Task: estimate the PBEsol result for In2SnBr2I2 (C2/m, #12).
Answer: ΔEf -0.7 eV atom⁻¹

Q: What does LDA give for HgZnS2 (P3m1, #156)?
A: The C13 is 54.04 GPa, the C33 is 142.1 GPa, the C44 is 21.05 GPa, the Poisson's ratio (Voigt–Reuss–Hill average) is 0.354, the polycrystalline longitudinal sound velocity is 4.038 km s⁻¹ and the isotropic aggregate VS is 1.922 km s⁻¹.

Q: What does r2SCAN+D4+SOC give for HgAt2 (P4_2/nmc, #137)?
A: The volume is 44 A^3/atom.

Task: estimate the PET-OMat-S (machine-learned potential) result for Pb5Se4Te (Immm).
Answer: volume 31 A^3/atom

Q: What does PBEsol give for Ge3STe2 (Cm)?
A: The average electron effective mass is 0.18 mₑ.

Q: What does rVV10 give for B2BrI5 (Pm, #6) (remark: without LO-TO splitting)?
A: The highest-frequency Γ mode without LO–TO splitting is 708 cm⁻¹.

Task: estimate the r2SCAN result for FrYTe2 (P6_3/mmc, #194).
Answer: volume 41 A^3/atom

Q: What does LAK give for MnCu (P4/mmm, #123) (in the MnPd lattice)?
A: The net magnetic moment μ is 0.0 μB/atom.

Task: estimate the DD-PBE0 result for CdZnS2 (P3m1) (+2% biaxial strain in the (0001) plane).
Answer: calculated energy band gap 2.5 eV

Q: What does PBEsol+U give for Cu2HgSiSe4 (I-42m, #121)?
A: The average electron effective mass is 0.06 mₑ.

Task: estimate the PBEsol+SOC result for Fr2MoAuI6 (Fm-3m, #225).
Answer: net magnetic moment μ 0.3 μB/atom

Task: estimate the EAM (force field) result for Zr3Co (Cmcm, #63) (sheared by +2.25% between the [010] and [001] axes) (remark: doubtful: it relaxed to a cell whose proportions differ from the given one's by over 8%).
Answer: lowest q = 0 optical phonon frequency ν_opt (minus sign if imaginary) 73.85 cm⁻¹

Task: estimate the r2SCAN result for Y2Cu2GeSn (P3m1, #156).
Answer: calculated energy band gap 0.0 eV

Q: What does PBEsol give for CsLiMnTe2 (I-4m2, #119) ((001) in-plane biaxial strain of -1.6%) (remark: not the ground state)?
A: The lowest q = 0 optical phonon frequency ν_opt (minus sign if imaginary) is 54.80 cm⁻¹.

Task: estimate the MACE-MPA-0 (machine-learned potential) result for CaPd2PAs (I4mm, #107).
Answer: C44 26.19 GPa, Poisson's ratio (Voigt–Reuss–Hill average) 0.376, polycrystalline longitudinal sound velocity 4.364 km s⁻¹, isotropic aggregate VS 1.943 km s⁻¹ and Debye temperature (elastic) 248.2 K

Q: What does r2SCAN+D3(BJ) give for In3GaB2Sb6 (P3m1, #156)?
A: The calculated energy band gap is 0.0 eV.

Q: What does HSE06 give for K2NaLiZn2Te4 (C222, #21)?
A: The calculated energy band gap is 2.1 eV.

Task: estimate the r2SCAN+D3(BJ) result for Hg4Br5ClI2 (Fmm2, #42).
Answer: volume 34 A^3/atom

Q: What does PBEsol give for TlSbTeO6 (P312, #149)?
A: The ΔEf is -1.2 eV atom⁻¹.

Task: estimate the GFN1-xTB (tight binding) result for InGa3As4 (Pmm2, #25) (remark: without LO-TO splitting).
Answer: highest-frequency Γ mode without LO–TO splitting 246 cm⁻¹

Task: estimate the PBEsol result for Mn6SSe2Te3 (Pm, #6) (in the Mg6SSe2Te3 lattice) (remark: without LO-TO splitting).
Answer: highest-frequency Γ mode without LO–TO splitting 248 cm⁻¹

Q: What does N12 give for Pd9Ag2Au (P-3m1, #164)?
A: The volume is 15 A^3/atom.

Task: estimate the SCAN+rVV10 result for TaMoAs2 (Imm2) (-2% biaxial strain in the (100) plane).
Answer: volume 16 A^3/atom

Q: What does GAM give for Na2AgTlCl6 (R3, #146)?
A: The ΔEf is -1.1 eV atom⁻¹.

Task: estimate the HSE06 result for YLa2Al2 (Cmmm, #65) (remark: doubtful: it includes the strain energy of another functional's geometry).
Answer: ΔEf -0.3 eV atom⁻¹

Task: estimate the PBEsol result for GaAl3P2As2 (Pmm2) (at 4.5 GPa).
Answer: lowest q = 0 optical phonon frequency ν_opt (minus sign if imaginary) 69.88 cm⁻¹, average lattice thermal conductivity at 300 K 29.99 W/(m·K) and average κL at 300 K (isotopically pure) 30.25 W/(m·K)

Q: What does rVV10 give for ZrPbS3Se (Cmc2_1, #36)?
A: The bulk modulus B is 25 GPa.

Task: estimate the rVV10 result for Th3S3H3IBr2 (Cm, #8) (remark: doubtful).
Answer: hole conductivity effective mass (directional harmonic mean) 1.056 mₑ

Q: What does HSE06 give for TaAuAl (P-62m)?
A: The D(E) averaged from about 0.2 eV below to about 0.2 eV above EF is 0.432 states/eV per atom.

Q: What does PBEsol give for LiZn2GaS4 (I-42m)?
A: The average electron effective mass is 0.22 mₑ.

Task: estimate the r2SCAN result for K3Sc3SeS2Te3 (Cm).
Answer: mean clamped-ion dielectric constant 6.593 and orientationally averaged refractive index in the long-wavelength limit 2.568

Task: estimate the LDA result for ZnPd2Cu (Fm-3m, #225) ((110) in-plane biaxial strain of +1.6%).
Answer: D(E) averaged from about 0.2 eV below to about 0.2 eV above EF 0.180 states/eV per atom and average Fermi velocity 9.305 10⁵ m/s